Computed values

Ca3IrAl3Si2 [P-62m] was studied in DFT-PBEsol (remark: without LO-TO splitting), where its top optical phonon equals 348 cm-1.
Within EAM (force field), Mg6PtAg2 [P-3m1, #164] (remark: without LO-TO splitting) is found to have a top optical phonon of 309 cm-1.
Within PET-MAD-S 1.6 (machine-learned potential), Zn2SiF8 [C2/m, #12] (remark: without LO-TO splitting) is found to have a top optical phonon of 703 cm-1.
Pt4In [Imma, #74] was studied in PET-OMat-S (machine-learned potential) (remark: without LO-TO splitting), where its top optical phonon equals 185 cm-1.
Within rVV10, CuAsSe2 [Pnma, #62] (remark: without LO-TO splitting) is found to have a top optical phonon of 226 cm-1.
Within DFT (r2SCAN), MnFe7 [Cmmm] (remark: doubtful; without LO-TO splitting) is found to have a top optical phonon of 269 cm-1.
MgAg8Sn2 [C2/m, #12] was studied in SevenNet-l3i5 (machine-learned potential) (remark: without LO-TO splitting), where its top optical phonon equals 213 cm-1.
FeNi2 [P-62m, #189] was studied in DFT-PBEsol (remark: without LO-TO splitting), where its top optical phonon equals 308 cm-1.
Within DFT (r2SCAN), Fe3Co2Pt [P-3m1] (remark: without LO-TO splitting) is found to have a top optical phonon of 271 cm-1.
CsNaPo [P4/nmm, #129] was studied in DFT-PBEsol (remark: without LO-TO splitting), where its top optical phonon equals 166 cm-1.
Sc2MoMn [P4mm] was studied in DFT-PBEsol (remark: without LO-TO splitting), where its top optical phonon equals 264 cm-1.
Within DFT-PBEsol, Ru3CuAl6 [Amm2] (remark: without LO-TO splitting) is found to have a top optical phonon of 411 cm-1.
BaHAt [P4/nmm, #129] was studied in PET-MAD-S 1.6 (machine-learned potential) (remark: without LO-TO splitting), where its top optical phonon equals 779 cm-1.
Within MACE-MPA-0 (machine-learned potential), ordered ScTa0.5Nb0.5Ge [P-4m2, #115] (remark: without LO-TO splitting) is found to have a top optical phonon of 221 cm-1.
Within DFT-PBEsol, CaTi2WO8 [C2/m, #12] (remark: without LO-TO splitting) is found to have a top optical phonon of 893 cm-1.
Within DFT-PBEsol, HfNiGe2 [P4/nmm, #129] (remark: without LO-TO splitting) is found to have a top optical phonon of 267 cm-1.